Computed values

PBEsol gives the band of the rock of CH3 bonded to N (the 2nd highest in wavenumber of 3 such; 3 modes per cell) at the reacting site after the step Si-H* + Hf(NMe2)4 → Si-Hf(NMe2)3* + HNMe2 on Si0.5Ge0.5(100)-(2×1), with one H on each dimer atom (1.2 nm² cell) (remark: not checked against measurements; one random arrangement of the alloy; the product may have lower forms) an IIR per cell (E ⊥ surface) of 4.8 km/mol.